YPtAg2 [I4/mmm], (100) surface, 8.0 Å film by WC → work function 3.89 eV